Calculated properties

gas-phase reaction cyclo[C(CO)CHCHCHCH] → cyclo[CCHCHCHCH] + CO
functional: a collision-limit estimate on ωB97M-V//PBE0-D3(BJ) with Lindemann falloff
remark: not checked against measurements; the products need a change of spin
common logarithm of an upper bound to k in s⁻¹ at 300 °C, N2 bath gas at 100 Pa: -8.6